{"formula": "amorphous InGaZnO4 with a low mass density of 5.53 g cm⁻³", "case": "In atom (bonded to 5 O at 2.05 to 2.22 Å) (the higher in coupling of 2 such), pristine, quenched model 1", "xc": "r²SCAN with semicore states", "remark": "such values missed their lab check, which had only other elements; a learned potential made the glass", "¹¹⁵In quadrupole coupling C_Q (eQV_zz/h) [MHz]": 161}